DFT-PBEsol gives TaW2Mo3(010) [Cmm2, no. 35] (film thickness 4.5 Å) a mean NN distance of 2.572 Å, a vertical distance between the film's topmost and bottommost nuclei of 2.343 Å and a minimum atomic pair distance r_min of 2.495 Å.

PET-OMAD-S+D3(BJ) (machine-learned potential) predicts that a sheet of HfS3 [P21/m] (2 layers) has a cleavage energy E_cl of 0.63 J m⁻².

DFT-r2SCAN gives the neutral S vacancy (site 2 of 2) in Pt3S2Se4 [P3m1, no. 156] (supercell of 36 atoms) a mean density of states in a window of roughly ±0.4 eV centred on E_F of 0.229 states/eV per atom.

DFT (LDA) gives ScVS2Se2 [P3m1, no. 156] a mean density of states in a window of roughly ±0.4 eV centred on E_F of 0.512 states/eV per atom, a spin polarisation near the Fermi level of -9.02 % and a highest spin magnetic moment among all atomic sites of 1.005 μB.

MS2 predicts that Si2GeC [P-4m2, no. 115] has a mean density of states in a window of roughly ±0.4 eV centred on E_F of 0.110 states/eV per atom.

PW91 predicts that face-centered cubic elemental rhodium(001) (film thickness 11.5 Å) has an electron work function of 5.11 eV. Experiment gives Rh (fcc, Fm-3m) a work function of 4.8 eV (photoelectric).

DFT-PBEsol gives TaNb3S8(100) [Cmmm, no. 65] (film thickness 12.7 Å) a surface energy σ of 0.49 J m⁻².

PET-OMat-S (machine-learned potential) predicts that Sc3B5P8 [Pm, no. 6] has an incompressibility of 67 GPa.

DFT-PBE gives Ni-site Li in Fe2CoNi [P4/mmm, no. 123] (12.5% Li doping) a mean density of states in a window of roughly ±0.4 eV centred on E_F of 0.977 states/eV per atom, a spin polarisation near the Fermi level of -63.30 %, a net spin magnetisation per cell of 60.3 μB and a highest spin magnetic moment among all atomic sites of 2.673 μB.

DFT-PBEsol predicts that Nb2WRuN3 [Imm2, no. 44] has an E_f of -0.59 eV/atom.

DFT-PBEsol gives Ru-site Co in orthorhombic ruthenium diboride (1 out of 16) a substitutional energy of 0.74 eV.

DFT-PBEsol predicts that HfTiSi2(100) [Pmn21, no. 31] (film thickness 7.4 Å) has a surface energy σ of 2.14 J m⁻².

DFT-PBE predicts that Pd2Ni3(110) [I4/mmm, no. 139] (film thickness 5.7 Å) has an electron work function of 4.88 eV.

DFT-PBE predicts that Sn2GeSi [P3m1] has a mean density of states in a window of roughly ±0.4 eV centred on E_F of 0.146 states/eV per atom.

DFT-PBE predicts that a two-dimensional crystal of Hf2TiSe6 [R-3, no. 148] (1L nanosheet) has a CBM depth below vacuum of 5.19 eV.

rev-vdW-DF2 predicts that HfPtS4 [C2/m, no. 12] has a volume of 20.3 A^3/atom.

DFT-r2SCAN predicts that CuPt-ordered GaAlAs2(11-20) (film thickness 4.0 Å) has a CBM depth below vacuum of 3.63 eV.

DFT-PBEsol gives trigonal lithium metaniobate a computed widest band gap in the vicinity of the Fermi level of 3.431 eV and a computed electronic gap between occupied and empty levels of 3.431 eV. In the lab, it shows a band gap of 4.0 eV (approximate value).

SevenNet-l3i5 (machine-learned potential) predicts that PtNiSn2(010) [Pnnm, no. 58] (film thickness 10.6 Å) has a surface energy σ of 0.74 J m⁻².

DFT-PBEsol gives a neutral P vacancy (next to 2 P and 2 Ta) in TaP4 [C2/c] (30-atom cell) a mean density of states in a window of roughly ±0.4 eV centred on E_F of 0.395 states/eV per atom.

DFT-PBEsol predicts that Cu2InAlO4(11-20) [P-3m1, no. 164] (film thickness 7.7 Å) has a computed direct band gap of 0.378 eV.

DFT-PBE predicts that the (110) surface of TiCu [P4/mmm] (9.3 Å film) has a computed bandgap energy of 0.00 eV.

DFT-PBEsol predicts that NiFe(100) [Pmmn, no. 59] (film thickness 3.8 Å) has a computed bandgap energy of 0.00 eV.

optB88-vdW gives a sheet of HfZrSn2S8 [Pm] (2 layers) a CBM depth below vacuum of 5.67 eV.